First-principles data

Formula & Space group & System & Functional & Result \\
\hline
Pd$_3$Ni$_5$Si$_8$ & No. 8 & +3% strain applied along the [001] axis & LDA & density of states within about 0.4 eV of the Fermi level 0.302 states/eV per atom; energy relative to the unstrained cell 4.174 meV/atom; uniaxial stress, positive in tension 2.758 GPa \\
RuCu9Al2 & P-3m1 & at 10 GPa & WC & density of states within about 0.4 eV of the Fermi level 0.458 states/eV per atom \\
cohenite (Fe$_3$C) & - & - & rSCAN & density of states within about 0.4 eV of the Fermi level 0.594 states/eV per atom; spin polarisation near the Fermi level -40.84 %; largest spin moment on one atom 2.514 μB \\
Hf$_2$ZrC$_3$ & No. 63 & - & PBE & density of states within about 0.4 eV of the Fermi level 0.141 states/eV per atom; energy relative to the I4/mmm order 0.163 meV/atom \\